Simulation summary

| compound | space group | case | functional | remark | result |
|---|---|---|---|---|---|
| ScGaAl2N4 | P4/mmm | - | SevenNet-0 (machine-learned potential) | - | atomic volume 9.6 Å3/atom |
| Si4TaTi2V | Pmm2 | under 8 GPa pressure | GGA-PBEsol | - | lattice parameter a 3.431 Å; b lattice parameter 7.457 Å; c-axis lattice parameter 4.244 Å; theoretical density 6.728 g/cm^3; mean nearest-neighbour distance 2.524 Å; distance from silicon to the closest atom in its first coordination shell 2.511 Å |
| BeMnN2 | P63/mmc | - | MACE-MPA-0 (machine-learned potential) | - | stiffness matrix element C11 36.46 GPa; stiffness matrix element C12 440.8 GPa; stiffness matrix element C13 104.5 GPa; stiffness matrix element C33 418.1 GPa; stiffness matrix element C44 12.85 GPa |
| As6GaIn5 | P-4m2 | under 1 GPa pressure | SCAN | doubtful: the gap is so narrow that the bands may be crossed or inverted | theoretical Eg (direct) 0.051 eV |